Calculations on a Zn atom (bonded to 4 O; 3.25 Å from the defect) at an O vacancy (charge +2; the missing O was bonded to 1 In and 3 Zn; nearest metals Zn at 1.7 Å, Zn at 1.9 Å, Zn at 2.5 Å, In at 2.7 Å and Zn at 3.3 Å) in amorphous In-Zn oxide (In:Zn = 1:5) with DFT-r2SCAN (remark: not checked against measurements; a learned potential made the glass; includes a lasting rearrangement of the glass; without the cell's charged background, about 0.2 eV higher per unit of positive charge; with the core hole its sign may differ) yield a Zn 1s binding energy shift in the initial-state approximation, relative to the Zn mean in the pristine film of -0.04 eV and an initial-state Zn 1s core-level binding energy shift relative to the same atom in the defect-free structure of 0.12 eV. Calculations on a Zn atom (bonded to 4 O; 3.52 Å from the defect) at an O vacancy (charge +2; the missing O was bonded to 2 Ga and 2 Zn; nearest metals Ga at 2.1 Å, Zn at 2.2 Å, Ga at 2.4 Å, Ga at 3.5 Å and Zn at 3.5 Å) in amorphous GaZnO_x (Ga/Zn = 2/1) with DFT-r2SCAN (remark: not checked against measurements; a learned potential made the glass; includes a lasting rearrangement of the glass; without the cell's charged background, about 0.2 eV higher per unit of positive charge; with the core hole its sign may differ) yield a Zn 1s binding energy shift in the initial-state approximation, relative to the Zn mean in the pristine film of 0.69 eV and an initial-state Zn 1s core-level binding energy shift relative to the same atom in the defect-free structure of -0.14 eV. With DFT-r2SCAN, we obtain for a Zn atom (neighbours O at 1.88, 1.94, 2.03 and 2.12 Å; nearest metal Ga at 2.81 Å; 2.55 Å from the defect) at an O vacancy (charge +2; the missing O was bonded to 1 Ga and 2 Zn; nearest metals Zn at 2.5 Å, Zn at 2.5 Å, Ga at 2.8 Å, Ga at 3.1 Å and Ga at 3.4 Å) in amorphous GaZnO_x (Ga/Zn = 1/1) (remark: not checked against measurements; a learned potential made the glass; includes a lasting rearrangement of the glass; without the cell's charged background, about 0.2 eV higher per unit of positive charge; with the core hole its sign may differ) a Zn 1s binding energy shift in the initial-state approximation, relative to the Zn mean in the pristine film of 0.51 eV and an initial-state Zn 1s core-level binding energy shift relative to the same atom in the defect-free structure of 0.48 eV. Calculations on a Zn atom (bonded to 4 O; 3.72 Å from the defect) (the higher in shift of 2 such) at interstitial H (charge -1; as a hydroxyl; nearest metals Ga at 2.3 Å, Ga at 2.5 Å, Ga at 2.5 Å, Zn at 3.0 Å and Zn at 3.5 Å) in amorphous GaZnO_x (Ga/Zn = 1/2) with DFT-r2SCAN (remark: not checked against measurements; a learned potential made the glass; metals trap two of the electrons, and in HSE06 such forms are almost never as stable as charge +1; without the cell's charged background, about 0.2 eV higher per unit of positive charge; with the core hole its sign may differ) yield a Zn 1s binding energy shift in the initial-state approximation, relative to the Zn mean in the pristine film of 0.57 eV and an initial-state Zn 1s core-level binding energy shift relative to the same atom in the defect-free structure of -0.04 eV. Calculations on a Zn atom (neighbours O at 1.92, 1.96 and 1.97 Å; H at 1.64 Å; nearest metal Zn at 2.71 Å; 1.64 Å from the defect) at interstitial H (charge -1; as H on metal; nearest metals Zn at 1.6 Å, In at 1.9 Å, Zn at 2.2 Å, In at 3.2 Å and In at 3.2 Å) in amorphous InZnO_x (In/Zn = 1/1) with DFT-r2SCAN (remark: not checked against measurements; a learned potential made the glass; usually not the lowest form at this charge; without the cell's charged background, about 0.2 eV higher per unit of positive charge; with the core hole its sign may differ) yield a Zn 1s binding energy shift in the initial-state approximation, relative to the Zn mean in the pristine film of 0.43 eV and an initial-state Zn 1s core-level binding energy shift relative to the same atom in the defect-free structure of 0.08 eV. With DFT-r2SCAN, we obtain for a Zn atom (bonded to 5 O; 3.58 Å from the defect) at an O vacancy holding one H (charge -1; as H on metal; the missing O was bonded to 2 In and 2 Zn; nearest metals In at 1.7 Å, Zn at 1.9 Å, In at 2.1 Å, Zn at 2.4 Å and Ga at 3.4 Å) in amorphous InGaZnO4 (cooled at 3 K/ps) (remark: not checked against measurements; a learned potential made the glass; it may ionize in a larger cell; metals trap two of the electrons, and in HSE06 such forms are almost never as stable as charge +1; without the cell's charged background, about 0.2 eV higher per unit of positive charge; with the core hole its sign may differ) a Zn 1s binding energy shift in the initial-state approximation, relative to the Zn mean in the pristine film of 0.00 eV and an initial-state Zn 1s core-level binding energy shift relative to the same atom in the defect-free structure of 0.15 eV. Calculations on a Zn atom (bonded to 4 O; 2.10 Å from the defect) at an O vacancy (charge +2; the missing O was bonded to 2 In and 1 Zn; nearest metals Zn at 2.1 Å, In at 2.5 Å, In at 2.5 Å, Zn at 2.6 Å and In at 3.4 Å) in amorphous InZnO_x (In/Zn = 5/1) with DFT-r2SCAN (remark: not checked against measurements; a learned potential made the glass; without the cell's charged background, about 0.2 eV higher per unit of positive charge; with the core hole its sign may differ) yield a Zn 1s binding energy shift in the initial-state approximation, relative to the Zn mean in the pristine film of 0.10 eV and an initial-state Zn 1s core-level binding energy shift relative to the same atom in the defect-free structure of 0.18 eV. With DFT-r2SCAN, we obtain for a Zn atom (bonded to 4 O; 3.80 Å from the defect) at an O vacancy holding one H (charge -1; as H on metal; the missing O was bonded to 4 In; nearest metals In at 1.5 Å, In at 2.1 Å, In at 2.2 Å, In at 2.5 Å and Zn at 3.7 Å) in amorphous In-Ga-Zn oxide (In:Ga:Zn = 5:1:6) (remark: not checked against measurements; a learned potential made the glass; it may ionize in a larger cell; metals trap two of the electrons, and in HSE06 such forms are almost never as stable as charge +1; without the cell's charged background, about 0.2 eV higher per unit of positive charge; with the core hole its sign may differ) a Zn 1s binding energy shift in the initial-state approximation, relative to the Zn mean in the pristine film of 0.02 eV and an initial-state Zn 1s core-level binding energy shift relative to the same atom in the defect-free structure of 0.10 eV. With DFT-r2SCAN, we obtain for a Zn atom (bonded to 4 O; 3.23 Å from the defect) at an O vacancy with one H 2.9 Å away (charge -1; as H on metal; the missing O was bonded to 4 Zn; the metals nearest to the vacant site are Zn at 1.5 Å, Zn at 1.6 Å, Zn at 1.8 Å, Zn at 2.3 Å and Zn at 3.2 Å) in amorphous InZnO_x (In/Zn = 1/2) (remark: not checked against measurements; a learned potential made the glass; it may ionize in a larger cell; metals trap two of the electrons, and in HSE06 such forms are almost never as stable as charge +1; without the cell's charged background, about 0.2 eV higher per unit of positive charge; with the core hole its sign may differ) a Zn 1s binding energy shift in the initial-state approximation, relative to the Zn mean in the pristine film of 0.19 eV and an initial-state Zn 1s core-level binding energy shift relative to the same atom in the defect-free structure of -0.04 eV. Calculations on a Zn atom (neighbours O at 1.75 and 1.76 Å; nearest metal Zn at 2.78 Å; 2.42 Å from the defect) at an O vacancy (charge +2; the missing O was bonded to 4 Zn; nearest metals Zn at 2.3 Å, Zn at 2.4 Å, Zn at 2.6 Å, Zn at 3.3 Å and Zn at 3.4 Å) in amorphous GaZnO_x (Ga/Zn = 1/5) with DFT-r2SCAN (remark: not checked against measurements; a learned potential made the glass; without the cell's charged background, about 0.2 eV higher per unit of positive charge; with the core hole its sign may differ) yield a Zn 1s binding energy shift in the initial-state approximation, relative to the Zn mean in the pristine film of 2.41 eV and an initial-state Zn 1s core-level binding energy shift relative to the same atom in the defect-free structure of 1.76 eV. Calculations on a Zn atom (neighbours O at 1.89, 1.91 and 2.06 Å; H at 1.66 Å; nearest metal In at 2.88 Å; 1.66 Å from the defect) at an O vacancy with one H 3.4 Å away (charge -1; as H on metal; the missing O was bonded to 3 In and 1 Zn; the metals nearest to the vacant site are Ga at 1.6 Å, In at 1.7 Å, In at 2.4 Å, Zn at 3.0 Å and In at 3.6 Å) in amorphous 2:1:1 indium-gallium-zinc oxide with DFT-r2SCAN (remark: not checked against measurements; a learned potential made the glass; metals trap two of the electrons, and in HSE06 such forms are almost never as stable as charge +1; without the cell's charged background, about 0.2 eV higher per unit of positive charge; with the core hole its sign may differ) yield a Zn 1s binding energy shift in the initial-state approximation, relative to the Zn mean in the pristine film of 0.55 eV and an initial-state Zn 1s core-level binding energy shift relative to the same atom in the defect-free structure of 0.66 eV. Calculations on a Zn atom (bonded to 5 O and 1 H; to 5 O without the defect; 1.78 Å from the defect) at interstitial H (charge -1; as H on metal; nearest metals Zn at 1.6 Å, Zn at 1.8 Å, Zn at 2.7 Å, Zn at 3.0 Å and Ga at 3.1 Å) in amorphous 1:1:4 indium-gallium-zinc oxide with DFT-r2SCAN (remark: not checked against measurements; a learned potential made the glass; usually not the lowest form at this charge; without the cell's charged background, about 0.2 eV higher per unit of positive charge; with the core hole its sign may differ) yield a Zn 1s binding energy shift in the initial-state approximation, relative to the Zn mean in the pristine film of -0.15 eV and an initial-state Zn 1s core-level binding energy shift relative to the same atom in the defect-free structure of 0.17 eV.